Ca₂NbN₃(001) surface [C2/c], 7.9 Å thick layer by GGA-PBEsol => conduction band minimum below the vacuum level 1.88 eV
Sn₄PtS₃Se₇ [Cm], atomically thin sheet, 2L by rev-vdW-DF2 (remark: doubtful) => conduction band minimum below the vacuum level 5.47 eV
YAgS₂, thin (001)-oriented layer, film thickness ~12 Å, plane indexed on the ordered lattice, Se replacing the outermost S atoms by GGA-PBEsol => conduction band minimum below the vacuum level 3.84 eV
BeHgZn₂S₄(112̄0) surface [R3m], 7.5 Å thick layer by HSE => conduction band minimum below the vacuum level 3.65 eV
ordered NiSe₀.₅S₁.₅, atomically thin sheet by HSE => conduction band minimum below the vacuum level 4.99 eV
K₂CaBr₄, thin (100)-oriented layer, film thickness ~12 Å, plane indexed on the ordered lattice, I replacing the outermost Br atoms by LDA => conduction band minimum below the vacuum level 2.31 eV
Zr₂N₂O(101) surface [I4/mmm], 11.3 Å thick layer by vdW-DF2 => conduction band minimum below the vacuum level 3.17 eV
ruthenium(VI) oxide(112̄0) surface [P6₃22], 7.1 Å thick layer by HSE12 (remark: doubtful) => conduction band minimum below the vacuum level 7.05 eV
HfSnS₄ [Pmc2₁], atomically thin sheet, 1 layer thick by rVV10 => conduction band minimum below the vacuum level 6.45 eV
chalcopyrite ZnSnN2 [I-42d], (110) surface, 6.7 Å film by GGA-PBEsol => conduction band minimum below the vacuum level 4.84 eV
CsNaCd₂Sb₂(112̄0) surface [P3̄m1], 7.3 Å thick layer by r²SCAN+D3(BJ)-ATM => conduction band minimum below the vacuum level 3.35 eV
Na₃CrO₄, thin (100)-oriented layer, film thickness ~10 Å, plane indexed on the ordered lattice, S replacing the outermost O atoms by r²SCAN => conduction band minimum below the vacuum level 4.72 eV
InGaTe2 [I4/mcm], (101) surface, 7.8 Å film by r²SCAN => conduction band minimum below the vacuum level 3.97 eV
Tl₂ZnF₄(001) surface [I4/mmm], 20.7 Å thick layer by HISS => conduction band minimum below the vacuum level 1.75 eV
Cs₂Al₂P₂S(010) surface [C2/m], 9.9 Å thick layer by HISS+SOC => conduction band minimum below the vacuum level 1.69 eV
Ga5PSb4 [Imm2], (100) surface, 4.2 Å film by r²SCAN => conduction band minimum below the vacuum level 3.82 eV
Sr₂CdAs₂(100) surface [Cmc2₁], 4.4 Å thick layer by LDA => conduction band minimum below the vacuum level 2.42 eV
MgI2 [P3m1], sheet, 2 layers by PBEsol+D3(BJ) => conduction band minimum below the vacuum level 2.73 eV
KAuS3 [C2/c], (001) surface, 10.3 Å film by HSE => conduction band minimum below the vacuum level 2.48 eV
MnFe₂F₈(101) surface [I4̄2m], 4.3 Å thick layer by HISS (remark: not the ground state; doubtful: this k-mesh is coarse for a metal) => conduction band minimum below the vacuum level 5.68 eV
cadmium(II) telluride(010) surface [Pnma], 9.5 Å thick layer by PBEsol+D3(BJ) => conduction band minimum below the vacuum level 3.39 eV [experimental value: CdTe (F-43m): electron affinity 4.4 eV (approximate value)]
Zn₃STe₂(100) surface [Imm2], 12.4 Å thick layer by HISS => conduction band minimum below the vacuum level 3.15 eV
Ba₂MgAsSb(100) surface [Cmc2₁], 9.5 Å thick layer by HSE => conduction band minimum below the vacuum level 2.58 eV
In₂NAs(110) surface [Pmc2₁], 6.7 Å thick layer by r²SCAN => conduction band minimum below the vacuum level 4.26 eV